{"compound": "CoNiSi₂", "space_group": "#25", "system": "(110) slab, 8.7-Å-thick slab", "method": "DFT-PBE", "mean distance to the nearest neighbour [Å]": 2.310, "distance between the film's outermost nuclei [Å]": 6.708, "shortest distance between two atoms [Å]": 2.245}